Computed values

Formula & Space group & System & Functional & Calculated electronic band gap [eV] & experimental value \\
\hline
BaPbCl2F2 & P4/nmm & - & DD-r2SCANH with spin-orbit coupling & 6.14 & - \\
YTa$_{3}$O$_{9}$ (yttrium tantalum oxide) & P2$_{1}$/m, monoclinic & - & hybrid DFT (HSE06) & 4.97 & - \\
HfSn$_{2}$O$_{4}$ (hafnium tin oxide) & P4$_{2}$/mbc, tetragonal & - & hybrid DFT (HSE06) & 2.56 & - \\
La$_{5}$B$_{4}$N$_{9}$ & Pbcm, orthorhombic & - & hybrid DFT (HSE06) & 2.20 & - \\
zinc-blende BeSe & F-43m, cubic & - & hybrid DFT (HSE06) & 3.49 & band gap 4.3 eV (adamantine, 300 K) \\
Al$_{2}$BeSiN$_{4}$ & Pc, monoclinic & - & hybrid DFT (HSE06) & 6.42 & - \\
Mg$_{2}$CdZn$_{2}$Te$_{5}$ (magnesium cadmium zinc telluride) & C2, monoclinic & - & DD-RSH-CAM with spin-orbit coupling & 2.76 & - \\
MgHfAl4 & F-43m & - & DFT (r2SCAN) & 0.00 & - \\
BaMg$_{2}$Cl$_{6}$ (barium magnesium chloride) & P-31m, trigonal & - & an optimally tuned hybrid with spin-orbit coupling & 9.11 & - \\
RbHfSe2 & R-3m & no spin & r2SCAN+rVV10 & 0.00 & - \\
AgMn(PO4)2 & C2/m & - & r2SCAN+U & 0.44 & - \\
Ag$_{2}$CdSnTe$_{4}$ (silver cadmium tin telluride) & I-4, tetragonal & - & r2SCAN+rVV10 & 0.34 & - \\